[HSE06 hybrid DFT] orthorhombic BiGa2MnO8 (Cmmm), in the MnGa2SbO8 lattice: net moment = 0.17 μB/atom
[DFT (PBEsol)] Mg2Nb2O7 (C2/m): energy of formation = -2.79 eV/atom
[r2SCAN meta-GGA] trigonal VHf2S5Te (P3m1): density of states within about 0.2 eV of the Fermi level = 0.334 states/eV per atom, spin polarisation near the Fermi level = 79.20 %, largest spin moment on one atom = 1.423 μB
[DD-RSH-CAM] CS2 (Pnma), at 1.5 GPa: computed smallest direct gap = 5.042 eV
[MACE-MPA-0 (machine-learned potential)] tetragonal BaLiOH (P4/nmm) (remark: without LO-TO splitting): top optical phonon = 882 cm-1
[HSE06 hybrid DFT] cubic AuScSr2O6 (Fm-3m), pressurized to 9 GPa (remark: doubtful): hole mass (harmonic mean over directions) = 2.336 m_e
[MACE-MPA-0 (machine-learned potential)] tetragonal RhNb2Ta3 (P4/mmm), +1.5% (001) biaxial strain, out-of-plane dimension fixed: energy relative to the unstrained cell = 11.71 meV/atom, mean in-plane stress, positive in tension = 6.810 GPa
[HSEsol] tetragonal CoMo2 (I4/mcm), uniaxial [110] strain of -2.25%, laterally clamped: computed band gap = 0.00 eV
[DFT (PBEsol)] tetragonal Co6CrY (P4/mmm) (remark: doubtful): net moment = 0.55 μB/atom
[r2SCAN meta-GGA] rhombohedral WIn6O12 (R-3), applied [1-100]–[0001] shear of +3.6%: mean distance to the nearest neighbour = 2.024 Å, shortest distance from W to its first shell of neighbours = 1.924 Å, longest distance from W to its first shell of neighbours = 1.944 Å
[CHGNet 0.3.0 (machine-learned potential)] tetragonal CoCeSi (P4/nmm), uniaxial [001] strain of +1.5%: volume = 18.2 Å³/atom
[HSE06 hybrid DFT] hexagonal ScYLa2O6 (P-6m2): volume = 19.5 Å³/atom